DFT results

* Sn₂Ge₃ (C2/c), substitutional Bi impurity at the Sn site (next to 4 Ge), 1 out of 12: optPBE-vdW mean density of states in a window of roughly ±0.4 eV centred on E_F 0.171 states/eV per atom